CC(CF3)O* → CF3CO* + C* on Ru(0001)
functional: r²SCAN+rVV10//rev-vdW-DF2
remark: the same calculation in rev-vdW-DF2 missed its lab check
reaction barrier measured from the adsorbed reactant: 0.55 eV

the reaction CH3NH* → CH3* + NH* on Mo(111)
functional: RPBE//rev-vdW-DF2
reaction barrier measured from the adsorbed reactant: 1.64 eV

(CH3)2NNH2(ads) → N(CH3)2(ads) + NH2(ads) on N-covered Rh(111), initial N coverage 6.0 atoms nm⁻², 1.01 nm² of surface per periodic cell
functional: RPBE//rev-vdW-DF2
remark: the layer has a lower arrangement that the search missed; the layer rearranges into a higher form than its reference, and a lower one may exist
reaction barrier measured from the adsorbed reactant: 0.83 eV
reverse barrier height, E_b,rev, from products at infinite separation on the surface: 1.07 eV
ΔΔE_TS (covered − clean, each vs. gas phase): 0.49 eV

loss of the N(CH3)2 ligand from adsorbed Al(N(CH3)2)(Cp) to form surface-bound Al(Cp) and N(CH3)2 species on Al/Sc-terminated Al3Sc(111)
functional: RPBE//rev-vdW-DF2
reaction barrier measured from the adsorbed reactant: 0.62 eV

reaction Al(N(CH3)2)2(acac)* → Al(N(CH3)2)(acac)* + N(CH3)2* on Al-terminated RuAl(100), acac: acetylacetonate
functional: optB88-vdW//rev-vdW-DF2
remark: the same calculation in rev-vdW-DF2 missed its lab check; the program warned about an electronic state
reaction barrier measured from the adsorbed reactant: 0.31 eV
apparent activation energy relative to the gas-phase reactant: -3.30 eV

splitting of chemisorbed SiH2Br2 into adsorbed SiH2Br and a bromine adatom on Si-terminated TaSi2(10-12)
functional: RPBE//rev-vdW-DF2
remark: it probably has a faster way to split
reaction barrier measured from the adsorbed reactant: 0.17 eV
apparent activation energy relative to the gas-phase reactant: 0.15 eV

elementary step CH3F* + * → CH3* + F* on Ir(211)
functional: RPBE//rev-vdW-DF2
reaction barrier measured from the adsorbed reactant: 1.36 eV
apparent activation energy relative to the gas-phase reactant: 1.45 eV

the reaction PH2* → PH* + H* on Si-terminated NiSi2(111)
functional: optB88-vdW//rev-vdW-DF2
remark: the same calculation in rev-vdW-DF2 missed its lab check
reaction barrier measured from the adsorbed reactant: 0.86 eV

Si2H6* → SiH3SiH2* + H* on Si-terminated HfSi(210) (b < c < a)
functional: r²SCAN+rVV10//rev-vdW-DF2
remark: the same calculation in rev-vdW-DF2 missed its lab check
reaction barrier measured from the adsorbed reactant: 0.28 eV
apparent activation energy relative to the gas-phase reactant: -1.50 eV

the reaction AlHI2* → AlI2* + H* on Al-terminated θ-CuAl2(001)
functional: RPBE//rev-vdW-DF2
reaction barrier measured from the adsorbed reactant: 0.43 eV
apparent activation energy relative to the gas-phase reactant: -0.83 eV

elementary step CH3NH* + * → CH2NH* + H* on Cu(111)
functional: optB88-vdW//rev-vdW-DF2
remark: the same calculation in rev-vdW-DF2 missed its lab check
reaction barrier measured from the adsorbed reactant: 1.15 eV

Ta(NH2)F4_ads → Ta(HF)(NH)F3_ads on TaN(10-11) (ε phase, N surface termination)
functional: rev-vdW-DF2
remark: this method missed its lab check
reaction barrier measured from the adsorbed reactant: 1.59 eV

H loss from SiH2Cl2* to give SiHCl2* and H* on the Si-terminated (111) facet of C54-type TiSi2 already carrying 8.8 Si adatoms per nm², 1.36 nm² of surface per periodic cell
functional: RPBE//rev-vdW-DF2
remark: the reactant is unbound in this method, so this means little
reaction barrier measured from the adsorbed reactant: 1.08 eV

the reaction SiF3* → SiF2* + F* on Si-terminated NbSi2(10-12)
functional: r²SCAN+rVV10//rev-vdW-DF2
remark: the same calculation in rev-vdW-DF2 missed its lab check; the top lies below the separated reactants or products
reaction barrier measured from the adsorbed reactant: 0.21 eV

elementary step HCOO* + * → CO2* + H* on W(110)
functional: optB88-vdW//rev-vdW-DF2
remark: the same calculation in rev-vdW-DF2 missed its lab check
reaction barrier measured from the adsorbed reactant: 0.70 eV

reaction Mo(CH3NCH2)(N(CH3)2)* → Mo(N(CH3)2)* + CH3NCH2* on Si-terminated tetragonal MoSi2(112)
functional: optB88-vdW//rev-vdW-DF2
remark: the same calculation in rev-vdW-DF2 missed its lab check
reaction barrier measured from the adsorbed reactant: 1.24 eV